O_i near the SiO2/Si-strained Si0.5Ge0.5(001) interface, 0.8 Å into the Si0.5Ge0.5 from interface 2, bonded to 2 Si at charge 0, bonded to 2 Si at charge -2, Fermi level at the VBM of Si0.5Ge0.5, against O2 molecules by r2SCAN meta-GGA (remark: one site in one model; the defect moves or rebonds away from this site; not converged with the cell's size; not checked against measurements) → formation energy (charge 0) -4.28 eV
SiHBr on a ScSi(010) surface terminated by both Sc and Si atoms (indexed with c < a < b) by RPBE//rev-vdW-DF2 (remark: the same calculation in rev-vdW-DF2 missed its lab check; some starts fell apart, so it may be short-lived) → formation energy (against SiH4(g), HBr(g) and H2(g)) -1.30 eV
silicon vacancy near the interface between SiO2 and Si0.75Ge0.25(110) strained to the Si lattice, 8.7 Å into the Si0.75Ge0.25 from interface 1, at a site bonded to 3 Ge + 1 Si, Fermi level at the VBM of Si0.75Ge0.25, against Si by r2SCAN meta-GGA (remark: one site in one model; not converged with the cell's size; not checked against measurements) → formation energy (charge +1) 3.47 eV
As vacancy near the Al2O3/In0.5Ga0.5As(001) interface with As termination, 3.8 Å into the In0.5Ga0.5As from interface 1, the upper As-terminated (001) face of In0.5Ga0.5As against Al2O3, at a site bonded to 2 Ga + 2 In, Fermi level at the VBM of In0.5Ga0.5As, against grey As by HSE06 hybrid DFT (remark: one site in one model; the defect moves or rebonds away from this site; includes a wider rearrangement of the stack; not converged with the cell's size; not checked against measurements) → formation energy (charge -3) 4.19 eV
SiCl adsorbed on Ni-terminated δ-Ni2Si(100) (axes b < a < c) precovered with 9.6 SiCl per nm², 1.05 nm² cell by rev-vdW-DF2 (remark: this method missed its lab check on clean surfaces; the surface itself rearranges; the layer rearranges into a higher form than its reference, and a lower one may exist; an adsorbed state may be short-lived) → formation energy (against SiH4(g), HCl(g) and H2(g)) 1.17 eV, change in adsorption energy from the clean surface (positive if weaker) 2.92 eV
HCO adsorbed on Ir(211) precovered with 1.6 (EtCp) per nm², 1.82 nm² cell by r2SCAN+rVV10//rev-vdW-DF2 (remark: the same calculation in rev-vdW-DF2 missed its lab check on clean surfaces) → formation energy (against CH4(g), H2O(g) and H2(g)) 0.71 eV
O atom in an interstitial position near the boundary between monoclinic HfO2(001) and amorphous SiO2, 0.1 Å into the monoclinic HfO2 from interface 1, bonded to 1 O at charge +2, bonded to 2 Si at charge -2, Fermi level at the VBM of monoclinic HfO2, against O2 molecules by HSE06 hybrid DFT (remark: one site in one model; includes a wider rearrangement of the stack; not converged with the cell's size; its depth differs with its charge; not checked against measurements) → formation energy (charge -2) 5.18 eV
Al(N(CH3)2)3F adsorbed on Al/Ru-terminated RuAl(110) by rev-vdW-DF2 (remark: this method missed its lab check) → formation energy (against Al(s), CH4(g), NH3(g), HF(g) and H2(g)) 0.76 eV
interstitial O in amorphous In-Ga-Zn oxide (In:Ga:Zn = 2:1:2), at a site where it rests at charge 0 as a peroxide ion, with O bonded to Ga at 1.97 Å, In at 2.24 Å, and O bonded to Zn at 1.98 Å, Zn at 2.00 Å, Zn at 2.43 Å, Fermi level at the conduction band minimum, against ½O2 by HISS (remark: a learned potential made the glass; not checked against measurements, and a related check on crystals missed; a single hole may be bound too weakly; one site in one model; includes a lasting rearrangement of the glass) → formation energy (charge -1) -0.01 eV
SiH3SiH2 adsorbate on RuSi(110) in the CsCl structure, terminated by both Ru and Si, carrying 14.4 preadsorbed Si per nm², 0.97 nm² cell by RPBE//rev-vdW-DF2 (remark: the same calculation in rev-vdW-DF2 missed its lab check on clean surfaces; the surface itself rearranges) → formation energy (against SiH4(g) and H2(g)) 0.07 eV
oxygen interstitial close to the amorphous La2O3/amorphous SiO2 interface, 1.8 Å into the amorphous La2O3 from interface 1, bonded to 4 La at charge +2, bonded to 4 La at charge -2, Fermi level at the VBM of amorphous La2O3, against O2 molecules by r2SCAN meta-GGA (remark: one site in one model; the defect moves or rebonds away from this site; not converged with the cell's size; its depth differs with its charge; not checked against measurements) → formation energy (charge +2) -1.76 eV
SiH3SiHSiH3 adsorbed on Si-terminated tetragonal WSi2(112) precovered with 12.9 O per nm², 1.24 nm² cell by r2SCAN+rVV10//rev-vdW-DF2 (remark: the same calculation in rev-vdW-DF2 missed its lab check on clean surfaces; the surface itself rearranges; may include a further rebuilding of the surface) → formation energy (against SiH4(g) and H2(g)) -0.39 eV, change in adsorption energy from the clean surface (positive if weaker) 0.76 eV
Cl on O's site in amorphous Ga-Zn oxide (Ga:Zn = 1:1), mean over sites, Fermi level at the conduction band minimum, against ½Cl2 and ½O2 by DD-PBE0 (remark: a learned potential made the glass; not checked against measurements) → formation energy (charge +1) 2.88 eV
HCOO on Rh(211) with 1.7 hfac nm⁻² preadsorbed, 1.78 nm² cell, hfac: hexafluoroacetylacetonate by optB88-vdW//rev-vdW-DF2 (remark: the same calculation in rev-vdW-DF2 missed its lab check on clean surfaces; the layer has a lower arrangement that the search missed; the search may have missed a lower arrangement of the layer) → formation energy (against H2O(g), CH4(g) and H2(g)) 0.51 eV
adsorbed SiH3SiH2 on Si-terminated NiSi2(111) carrying 15.6 pre-adsorbed Ni per nm², 1.15 nm² cell by optB88-vdW//rev-vdW-DF2 (remark: the same calculation in rev-vdW-DF2 missed its lab check on clean surfaces) → formation energy (against SiH4(g) and H2(g)) -2.03 eV, change in adsorption energy from the clean surface (positive if weaker) -1.29 eV
Ir(cyclo[CCHCHCHCH]) adsorbed on Al/Ir-terminated IrAl(110) precovered with 4.9 AlCl per nm², 1.02 nm² cell by r2SCAN+rVV10//rev-vdW-DF2 (remark: the same calculation in rev-vdW-DF2 missed its lab check on clean surfaces; the layer rearranges into a higher form than its reference, and a lower one may exist; an adsorbed state may be short-lived) → formation energy (against Ir(s), CH4(g) and H2(g)) 5.68 eV, change in adsorption energy from the clean surface (positive if weaker) -1.14 eV
cyclo[C(CH3)(NCH3)N(CH3)Si] on the mixed Ni/Si-terminated (010) surface of NiSi (b < a < c setting) by r2SCAN+rVV10//rev-vdW-DF2 (remark: the same calculation in rev-vdW-DF2 missed its lab check; a bond is so stretched that an adsorbate may be little more than its pieces; some starts fell apart, so it may be short-lived) → formation energy (against CH4(g), NH3(g), SiH4(g) and H2(g)) 3.20 eV
Al(C2H5)Cp adsorbed on Al/Cu-terminated η2-CuAl(001) (axes b < c < a) by r2SCAN+rVV10//rev-vdW-DF2 (remark: the same calculation in rev-vdW-DF2 missed its lab check) → formation energy (against Al(s), CH4(g) and H2(g)) 7.14 eV
near-interfacial H_i defect in the a-SiO2/single-layer MoS2 heterostructure, 0.4 Å into the monolayer MoS2 from interface 2, bonded to 1 O at charge +1, bonded to 1 S at charge -1, Fermi level at the VBM of monolayer MoS2, against H2 molecules by HSE06+D3(BJ) (remark: one site in one model; not checked against measurements) → formation energy (charge 0) 1.41 eV, formation energy (charge -1) 3.26 eV
interstitial In near the interface of amorphous Al2O3 on amorphous InGa3Zn2O8, 1.7 Å into the amorphous InGa3Zn2O8 from interface 1, bonded to 5 O at charge +3, bonded to 3 O + 1 Zn at charge +1, Fermi level at the VBM of amorphous InGa3Zn2O8, against tetragonal In by HSE06 hybrid DFT (remark: one site in one model; not converged with the cell's size; a hybrid's energy for a metal is a doubtful reference; not checked against measurements) → formation energy (charge +2) -3.86 eV
interstitial O in amorphous In-Ga oxide (In:Ga = 1:1), at a site where it rests at charge 0 as a peroxide ion, with O bonded to Ga at 2.00 Å, In at 2.16 Å, and O bonded to In at 2.22 Å, In at 2.34 Å, In at 2.53 Å, Fermi level at the conduction band minimum, against ½O2 by DD-PBE0 (remark: a learned potential made the glass; not checked against measurements, and a related check on crystals missed; one site in one model; includes a lasting rearrangement of the glass) → formation energy (charge -2) -2.18 eV
Hf(MeCp) adsorbed on Si-terminated HfSi(210) (axes b < c < a) by r2SCAN+rVV10//rev-vdW-DF2 (remark: the same calculation in rev-vdW-DF2 missed its lab check) → formation energy (against Hf(s), CH4(g) and H2(g)) 5.55 eV
near-interface N vacancy in HfO2/GaN(0001), 1.5 Å into the GaN from interface 1, the Ga face, (0001), of GaN against HfO2, at a site bonded to 4 Ga, Fermi level at the VBM of GaN, against N2 molecules by HSE06 hybrid DFT (remark: one site in one model; the defect moves or rebonds away from this site; includes a wider rearrangement of the stack; not checked against measurements) → formation energy (charge +2) -2.28 eV, formation energy (charge +1) -0.82 eV
oxygen vacancy near the interface between Al2O3 and In-terminated InAs(001), 4.5 Å into the amorphous Al2O3 from interface 2, the lower cation-terminated (001) face of InAs against Al2O3, at a site bonded to 3 Al, Fermi level at the VBM of InAs, against O2 molecules by HSE06 hybrid DFT (remark: one site in one model; includes a wider rearrangement of the stack; a nearby site is lower; a lower state of another sort isn't counted; a lower structure may be missing; not checked against measurements) → formation energy (charge +2) 2.72 eV
near-interface O vacancy at the nitrided SiO2/Si(001) interface, 0.1 Å into the amorphous SiO2 from interface 1, at a site bonded to 2 Si, Fermi level at the VBM of Si, against O2 molecules by HSE06 hybrid DFT (remark: one site in one model; not checked against measurements) → formation energy (charge 0) 4.94 eV
near-interface N_O in an a-Al2O3/a-InGaZnO4 stack, 1.4 Å into the amorphous Al2O3 from interface 2, at a site bonded to 3 Al, Fermi level at the VBM of amorphous InGaZnO4, against N2 molecules and O2 molecules by HSE06 hybrid DFT (remark: one site in one model; not checked against measurements) → formation energy (charge +1) 4.63 eV, formation energy (charge 0) 5.45 eV, formation energy (charge -1) 7.62 eV
Si on Hf's site near the interface of HfO2/SiO2 on Si(001), 4.5 Å into the amorphous HfO2 from interface 3, the second interface of SiO2 with HfO2, at a site bonded to 7 O, Fermi level at the VBM of Si, against Si and hcp Hf by HSE06 hybrid DFT (remark: one site in one model; includes a wider rearrangement of the stack; not converged with the cell's size; a hybrid's energy for a metal is a doubtful reference; not checked against measurements) → formation energy (charge 0) 3.07 eV
adsorbed cyclo[CCCCHCH] on Al-terminated ZrAl3(110) in the D0₂₃ structure by rev-vdW-DF2 (remark: this method missed its lab check) → formation energy (against CH4(g) and H2(g)) 6.53 eV
interstitial H in amorphous Al-Sn-Zn oxide (Al:Sn:Zn = 1:2:4), mean over 3 sites with 2 Sn + 1 Zn around the hydroxyl's O, Fermi level at the conduction band minimum, against ½H2 by HSE06 hybrid DFT (remark: a learned potential made the glass; not checked against measurements) → formation energy (charge +1) -0.40 eV
SiHCl2 adsorbed on Si-terminated Mo3Si(110) precovered with 5.9 I per nm², 1.35 nm² cell by optB88-vdW//rev-vdW-DF2 (remark: the same calculation in rev-vdW-DF2 missed its lab check on clean surfaces; an adsorbed state may be short-lived) → formation energy (against HCl(g), SiH4(g) and H2(g)) -0.94 eV, change in adsorption energy from the clean surface (positive if weaker) 1.90 eV
SiH3/C54-TiSi2(111) (Si termination, F precoverage 15.4 nm⁻²), 1.36 nm² cell by r2SCAN+rVV10//rev-vdW-DF2 (remark: the same calculation in rev-vdW-DF2 missed its lab check on clean surfaces; the surface itself rearranges; the layer rearranges into a lower form than its reference; the layer has a lower arrangement that the search missed; may include a further rebuilding of the surface) → formation energy (against SiH4(g) and H2(g)) 0.69 eV, change in adsorption energy from the clean surface (positive if weaker) 1.11 eV
CH2CH2OH adsorbed on CO-precovered Mo(110) with 10.7 CO per nm², 1.12 nm² cell by rev-vdW-DF2 (remark: this method missed its lab check on clean surfaces) → formation energy (against CH4(g), H2O(g) and H2(g)) 1.90 eV, change in adsorption energy from the clean surface (positive if weaker) 1.00 eV